LaGeSe3 [P21/c]
functional: r²SCAN+rVV10
effective mass of holes in a direction inclined at 20° to [101]: 0.60 m_0
b-axis hole effective mass: 1.4 m_0
effective mass of holes in a direction inclined at 13° to [10−1]: 1.5 m_0

CaNiS3U [Cmcm]
functional: r2SCAN meta-GGA
hole effective mass along the a axis: 1.7 m_0
c-axis hole effective mass: 2.3 m_0
b-axis hole effective mass: 2.4 m_0

AgO3Sb [C2/m]
functional: r2SCAN meta-GGA
effective mass of holes in a direction inclined at 14° to [101]: 0.59 m_0
effective mass of holes in a direction inclined at 4° to [10−1]: 2.7 m_0
b-axis hole effective mass: 22 m_0

Li3NpTe8Y3 [R-3m]
functional: r²SCAN+rVV10
ab-plane hole mass: 1.5 m_0
c-axis hole effective mass: 0.50 m_0

(NH4)2CrCl5·H2O [Pnma]
functional: r²SCAN+U+rVV10
c-axis hole effective mass: 2.9 m_0
hole effective mass along the a axis: 3.1 m_0

Ba2KO15P5 [Pc]
functional: r2SCAN meta-GGA
c-axis hole effective mass: 21 m_0
b-axis hole effective mass: 23 m_0

Co3S2Se2V [Cmm2]
functional: r2SCAN meta-GGA
b-axis hole effective mass: 1.9 m_0
hole effective mass along the a axis: 5.5 m_0
c-axis hole effective mass: 9.0 m_0

CaF4Zn [P21/c]
functional: r2SCAN meta-GGA
b-axis hole effective mass: 4.8 m_0
hole eff. mass (15° from ab-plane normal): 5.1 m_0
effective mass of holes at 15° to the a-axis: 10 m_0

C11H9Cl2NO2 [P-1]
functional: r²SCAN+rVV10
hole effective mass mh* at 17° from the (100) normal: 4.1 m_0
effective hole mass along a direction 4 degrees from the crystallographic b axis: 7.8 m_0
hole eff. mass (5° from ab-plane normal): 39 m_0

Ca2NpS4 [Pbam]
functional: r2SCAN meta-GGA
b-axis hole effective mass: 1.4 m_0
hole effective mass along the a axis: 2.5 m_0
c-axis hole effective mass: 3.3 m_0

CuGaMo2O8 [C2/c]
functional: r2SCAN meta-GGA
effective mass of holes at 5° to the a-axis: 2.2 m_0
hole eff. mass (5° from ab-plane normal): 5.0 m_0
b-axis hole effective mass: 11 m_0

BaS3V [Cc]
functional: r2SCAN meta-GGA
hole effective mass at 12 degrees from the crystallographic c direction: 2.8 m_0
b-axis hole effective mass: 5.4 m_0
hole effective mass mh* at 12° from the (100) normal: 9.7 m_0